Calculated properties

At the LAK on r2SCAN geometries level, F-43m 3C-SiC with 1.56% Bi occupancy of the C site (7.6×10²⁰ cm⁻³) (periodically repeated neutral dopants, lattice constants fixed at the undoped r2SCAN values, no SOC) (remark: not checked against measurements; the valence band edge is ill-defined) shows a calculated mean energy of the Bi p level in the gap (above the valence band edge) of 0.33 eV, a calculated bottom of the Bi p level in the gap (above the valence band edge) of -0.15 eV, a calculated top of the Bi p level in the gap (above the valence band edge) of 0.61 eV, an in-gap Bi p-level filling of 100 % and a share on Bi of the Bi p level in the gap of 28 %.